First-principles data

CsLiN6 [#122] | r²SCAN+rVV10 | heat of formation -0.2 eV/atom
SnAg2Br6 [#8] | r²SCAN+rVV10 | heat of formation -0.6 eV/atom
GeWO4 [Pmmn] | r²SCAN+D4 | heat of formation -1.9 eV/atom
Si2IBr [P3m1] | r²SCAN+rVV10 | heat of formation -0.3 eV/atom
Ca2FeN2 [C2/m] | r2SCAN meta-GGA | heat of formation -0.9 eV/atom
Ti2B2N [#187] | r2SCAN meta-GGA | heat of formation -1.4 eV/atom
LaThB2N2 [Amm2] | r2SCAN meta-GGA | heat of formation -1.3 eV/atom
CrTi2Te4 [C2/m] | r²SCAN+rVV10 | heat of formation -0.8 eV/atom
thorium(IV) selenide [#85] | rev-vdW-DF2 | heat of formation -1.8 eV/atom
AlBS3 [#162] | r²SCAN+D4 | heat of formation -0.8 eV/atom
Ru3ThSi2 [#191] | GGA-PBE | heat of formation -0.7 eV/atom
Tc3ReSc2 [#194] | r2SCAN meta-GGA | heat of formation -0.3 eV/atom
rock-salt cuprous chloride | r2SCAN meta-GGA | heat of formation -0.4 eV/atom; vs experiment: CuCl (zincblende, F-43m): formation enthalpy = -134.7 kJ/mol (298 K)
AlBr3 [C2/m] | r²SCAN+rVV10 | heat of formation -1.2 eV/atom; vs experiment: AlBr3 (P21/c): formation enthalpy = -123.4 kcal/mol, or -1.338 eV/atom (298 K)
HfSe2Cl2 [#12] | r²SCAN+rVV10 | heat of formation -1.5 eV/atom
HfTa15O35 [Amm2] | r2SCAN meta-GGA | heat of formation -2.9 eV/atom
Be2Pt2AcC [#139] | GGA-PBEsol | heat of formation -0.5 eV/atom
BaNa2Cs2Sb2 [#166] | r²SCAN+rVV10 | heat of formation -0.8 eV/atom
Au3K2 [#71] | r²SCAN+rVV10 | heat of formation -0.3 eV/atom
BeLiB4N5 [#63] | r²SCAN+rVV10 | heat of formation -1.3 eV/atom
WSeBr4 [#4] | r²SCAN+rVV10 | heat of formation -0.5 eV/atom
indium(II) sulfide [#36] | HSE06 hybrid DFT | heat of formation -0.5 eV/atom; vs experiment: InS (Pnnm): formation enthalpy = -33 kcal/mol (298 K)
Be3Pd2Ni [#164] | r2SCAN meta-GGA | heat of formation -0.5 eV/atom
Al2BiYSe6 [#6] | r²SCAN+rVV10 | heat of formation -1.1 eV/atom